Calculated properties

TiBa4O6 (space group R-3c) was studied in DFT-r2SCAN, where its net magnetic moment μ equals 0.0 μ_B/atom.